First-principles data

S-doped Rh Σ5 (210)[001] symmetric tilt grain boundary (fcc), on a Rh site at a distance of 1.2 Å from the grain boundary plane, 1 solute atom per 0.81 nm² of boundary by r²SCAN (remark: this method missed its lab check) -> ΔE$_{seg}$ (bulk Rh substitutional reference, negative = exothermic segregation) -1.73 eV